Computed values

Q: What does HSE06 give for a Te-for-O substitution in bixbyite In₂O₃ in Ia3̄ (charge +1, spin 1/2, about C1 symmetry, nucleus: In with 6 O at 2.12 to 2.25 Å, 4.24 Å from the atom with the most spin) (remark: this charge is never the stable one)?
A: The e²Qq/h of ¹¹⁵In is 153 MHz, the asymmetry of the EFG tensor is 0.64, the ∫(ρ↑ − ρ↓) dV over the atom's Voronoi cell is 0.007 electrons, the PAW-sphere s spin population of the atom is 0.003 electrons, the PAW-sphere p spin population of the atom is 0.003 electrons and the N_d↑ − N_d↓ in the atom's PAW sphere is 0.003 electrons.